Simulation summary

DFT (PBE) run on Cs2PbSnI6 [P4/mmm] finished: CBM effective mass = 0.15 m0
DFT (PBEsol) run on ordered PbZr0.5Hf0.5O3 [P4mm] finished: CBM effective mass = 0.32 m0
rVV10 run on alpha-INZr [Pmmn] finished: CBM effective mass = 0.44 m0
RPBE run on ordered Ta1.5Nb0.5O5 [Cm], +1.5% biaxial strain in the (100) plane (remark: doubtful) finished: CBM effective mass = 0.47 m0
r2SCAN meta-GGA run on orthorhombic Br3CsPb [Pnma], -1% uniaxial strain along [100] (remark: doubtful: the result may have an error that comes from the set-up or the analysis) finished: CBM effective mass = 0.67 m0
DFT (PBE) run on Mg6O7Zn [R-3m], +1.6% uniaxial strain along [0001] finished: CBM effective mass = 0.42 m0
PBE+D3 run on S4SeTeZn6 [R3] finished: CBM effective mass = 0.16 m0
DFT (PBE) run on ordered BaZr0.5Ti0.5O3 [Fm-3m] finished: CBM effective mass = 0.64 m0